Crystal & Space group & Method & off-diagonal share of the phonon thermal conductivity at 600 K in an r2SCAN+U BTE calculation [%] & r2SCAN+U Boltzmann-transport phonon thermal conductivity anisotropy factor (highest/lowest direction) at T = 600 K & Smallest principal value of the lattice thermal conductivity tensor at 600 K from the Boltzmann transport equation with r²SCAN+U [W/(m K)] & Average phonon linewidth-to-frequency ratio at 600 K from the Boltzmann transport equation with r2SCAN+U [%] & Average lattice thermal conductivity at 600 K (r2SCAN+U) [W/(m K)] \\
\hline
Al$_3$B$_4$LaO$_{12}$ & R32 & Boltzmann equation in r2SCAN+U & 20.07 & 1.15 & 4.45 & 2.43 & 4.90 \\